{"compound": "monoclinic Fe4SiO5(PO4)F", "space_group": "Cc", "method": "r2SCAN+U", "volume [Å³ per atom]": 11.2}
{"compound": "triclinic Ca2HgTeO6", "space_group": "P-1", "method": "DFT (r2SCAN)", "magnetic moment [μB per atom]": 0.00}
{"compound": "CoVO3", "space_group": "P-1", "method": "r2SCAN+U", "density [g/cm³]": 5.20, "energy above competing phases [meV/atom]": 17}
{"compound": "trigonal SrBi2O6", "space_group": "P-31m", "method": "DFT (r2SCAN)", "density [g/cm³]": 6.92, "energy above competing phases [meV/atom]": 21, "cohesive energy [eV/atom]": 4.09}